Calculated properties

Task: estimate the hybrid DFT (HSE06) result for a vanadium atom occupying a Ti lattice site (5-fold site) in bronze-phase TiO2 (1 of 12 replaced).
Answer: substitution energy 1.79 eV

Q: What does DFT (r2SCAN) give for P substituting for N in LaVN2 in P31 (1 in 18)?
A: The substitution energy is 1.74 eV.

Task: estimate the PET-MAD-S 1.6+D3(BJ) (machine-learned potential) result for Sb substituting for As (next to 4 In) in In3GaPAs3 in P1 (1 in 12).
Answer: substitution energy 0.67 eV

Q: What does hybrid DFT (HSE06) give for an As atom occupying a S lattice site in Cd3BeS4 in P-43m (1 of 16 replaced) (remark: doubtful: it includes the strain energy of another functional's geometry)?
A: The substitution energy is 2.87 eV.

Task: estimate the PET-MAD-S 1.6 (machine-learned potential) result for a Cd atom occupying a Li lattice site (site 1 of 3) in PtLi2O3 in C2/m (1 of 12 replaced).
Answer: substitution energy 2.39 eV

Task: estimate the r²SCAN+D3(BJ)-ATM result for a N atom occupying a C lattice site in V4C2PS in P-6m2 (1 of 8 replaced).
Answer: substitution energy -0.84 eV

Task: estimate the DFT (r2SCAN) result for a P atom occupying a S lattice site in Bi2Rh3S2 in I213 (1 of 8 replaced).
Answer: substitution energy 0.42 eV

Q: What does N12 give for Ga substituting for Nb in LaNbO4 in I41/a (1 in 8) (remark: doubtful: it includes the strain energy of another functional's geometry)?
A: The substitution energy is 7.70 eV.

Task: estimate the DFT (r2SCAN) result for a Sb atom occupying a Se lattice site in a sheet of Ga2SeS (1 of 8 replaced).
Answer: substitution energy 2.43 eV

Task: estimate the MS0 result for a Se atom occupying a Bi lattice site (site 2 of 2) in rhombohedral BiBaO3 (1 of 6 replaced) (remark: doubtful: it includes the strain energy of another functional's geometry).
Answer: substitution energy 0.76 eV

Task: estimate the DFT (r2SCAN) result for Ca substituting for Sr in SrPd4Ag in F-43m (1 in 4).
Answer: substitution energy -0.28 eV

Q: What does r²SCAN+D3(BJ) give for a Bi atom occupying a Ga lattice site in hexagonal GaTe (1 of 16 replaced) (remark: doubtful: it includes the strain energy of another functional's geometry)?
A: The substitution energy is 1.78 eV.